{"compound": "subsurface carbon occupying an interstitial position in Sc-terminated ScSi(010)", "system": "c shortest, b longest, 1.7 C atoms per nm², ground-state site no deeper than 2.15 Å", "method": "BEEF-vdW on rescaled rev-vdW-DF2 geometries", "remark": "the same calculation in rev-vdW-DF2 missed its lab check on pure metals; a host atom moved far off its site", "reaction energy for CH4(g) → C(absorbed) + 2 H2(g) (negative if exothermic) [eV]": 2.07, "energy relative to the adsorbed state C* [eV]": -0.55}